First-principles data

PBEsol gives a (100) surface slab of VO2 (about 11 Å thick) a net magnetic moment of 0.33 μB per atom.